{"formula": "KLaSn2Se6", "sg": "P4/mmm, No. 123", "xc": "PBEsol", "mean atomic volume [Å³ per atom]": 28.7}
{"formula": "Li2CuNbO4", "sg": "P-6m2", "xc": "MACE-MPA-0 (machine-learned potential)", "mean atomic volume [Å³ per atom]": 11.8}
{"formula": "InAlO3", "sg": "P6_3/mmc, No. 194", "case": "(10-10)-plane biaxial strain: +2%, cell clamped out of plane", "xc": "r²SCAN", "electron band mass [m_e]": 0.28}
{"formula": "In6GaAlN8", "sg": "P3m1", "case": "-1.5% uniaxial strain along [0001]", "xc": "PET-OMat-S (machine-learned potential)", "strain energy E_s [meV atom⁻¹]": 2.121, "uniaxial tensile stress (negative in compression) [GPa]": -3.021}